{"formula": "triclinic Na(O2)F2", "sg": "P-1", "xc": "r2SCAN+rVV10", "mean electron mass [m_e]": 2.80}